When the (V(In) + N(O)) complex in InGaZnO₄ [P2/m] (Ga and Zn ordered in rows, charge +1, spin 1/2, on the In site with 6 O at a mean 2.19 Å and the O site with 1 Ga and 3 In at a mean 2.15 Å, about C1 symmetry, nucleus: Zn with 4 O at 1.93 to 2.16 Å, 3.84 Å from the atom with the most spin) is calculated with r2SCAN on HSE06 geometries (remark: the isotropic part lacks core polarization), the isotropic ⁶⁷Zn hyperfine coupling a is 2.71 MHz and the axial ⁶⁷Zn hyperfine coupling b (A∥ = a + 2b) is 0.28 MHz.

We ran DD-PBE0 on HSE06 geometries on Pb(Zn) in ZnO (charge +1, spin 1/2, about C3v symmetry, nucleus: Zn with 4 O at 1.97 to 1.98 Å, 5.24 Å from the atom with the most spin) (remark: the isotropic part lacks core polarization) and found that its isotropic ⁶⁷Zn hyperfine coupling a is -0.82 MHz and its axial ⁶⁷Zn hyperfine coupling b (A∥ = a + 2b) is 0.07 MHz.

We ran r2SCAN on HSE06 geometries on the (Zn(Al) + N(O)) complex in alpha-Al₂O₃ [R3̄c] (charge 0, spin 1, about C1 symmetry, nucleus: Zn with 5 O at 1.91 to 2.22 Å and 1 N at 2.28 Å, part of the defect, 2.28 Å from the atom with the most spin) (remark: the isotropic part lacks core polarization) and found that its isotropic ⁶⁷Zn hyperfine coupling a is -12.2 MHz and its axial ⁶⁷Zn hyperfine coupling b (A∥ = a + 2b) is 3.60 MHz.